According to HSE, the point defect V_Mg^{0} (12-fold site) in CaMg8Al4 in C2/m (26-atom cell, from the pure elements) (remark: doubtful: it includes the strain energy of another functional's geometry) has a defect formation enthalpy ΔH_f of 0.8 eV.
At the SevenNet-l3i5 (machine-learned potential) level, the point defect V_Se^{0} (site 4 of 5) in a sheet of Ga6Se5S (36-atom cell, from the pure elements) (remark: doubtful: this method may have relaxed the cell to another structure than the given one) shows a defect formation enthalpy ΔH_f of 2.1 eV.
At the PET-OMat-S (machine-learned potential) level, the point defect V_Cu^{0} (site 3 of 4) in Pt2NiCu9 in Cmmm (24-atom cell, from the pure elements) shows a defect formation enthalpy ΔH_f of 1.3 eV.
At the r²SCAN level, the point defect Ga_Pt^{0} in Zr2PtGa3 in P63/mmc (36-atom cell, from the pure elements) shows a defect formation enthalpy ΔH_f of 1.3 eV.
At the GGA-PBEsol level, the point defect Zn_Bi^{0} (site 1 of 2) in Sr8ZnBi5 in I-4 (28-atom cell, from the pure elements) shows a defect formation enthalpy ΔH_f of 2.6 eV.
At the HSE level, the point defect V_I^{0} in Cs2ZrBr5I in I4mm (36-atom cell, from the pure elements) (remark: doubtful: it includes the strain energy of another functional's geometry) shows a defect formation enthalpy ΔH_f of 2.5 eV.
According to HSE, a neutral Pt-on-Ge antisite (9-fold site) in Ca2PtGe2 in C2/m (30-atom cell, from the pure elements) (remark: doubtful: it includes the strain energy of another functional's geometry) has a defect formation enthalpy ΔH_f of -0.1 eV.
According to SevenNet-0+D3(BJ) (machine-learned potential), the point defect V_Se^{0} (site 3 of 3) in Hf2Zr2S5Se3 in Pm (24-atom cell, from the pure elements) has a defect formation enthalpy ΔH_f of 2.7 eV.
According to AM05, the point defect V_Cl^{0} (site 1 of 2) in orthorhombic CsPbCl3 in Pnma (40-atom cell, from the pure elements) (remark: doubtful: it includes the strain energy of another functional's geometry) has a defect formation enthalpy ΔH_f of 3.1 eV.
At the GGA-PBEsol level, a neutral P interstitial in InAl3PAs3 in Pm (32-atom cell, from the pure elements) shows a defect formation enthalpy ΔH_f of 2.6 eV.
At the BEEF-vdW level, a neutral Sc interstitial in Sc6PtTe2 in P31m (27-atom cell, from the pure elements) (remark: doubtful: it includes the strain energy of another functional's geometry) shows a defect formation enthalpy ΔH_f of 3.4 eV.
At the r²SCAN level, a neutral S vacancy (site 6 of 10) in V3S5 in P1 (32-atom cell, V-rich) (remark: doubtful) shows a defect formation enthalpy ΔH_f of 0.6 eV.